Simulation summary

Task: estimate the r²SCAN result for Cs2Au4AsP (Amm2) (remark: doubtful).
Answer: hole mass (harmonic mean over directions) 0.608 m_e

Task: estimate the r²SCAN result for Ga2SSeTe (No. 8).
Answer: hole mass (harmonic mean over directions) 0.673 m_e

Q: What does HSE06 give for LaPtSbO6 (P312) (remark: doubtful)?
A: The hole mass (harmonic mean over directions) is 2.152 m_e.

Task: estimate the r²SCAN result for SrCaSnO4 (Cmcm) (remark: doubtful).
Answer: hole mass (harmonic mean over directions) 1.346 m_e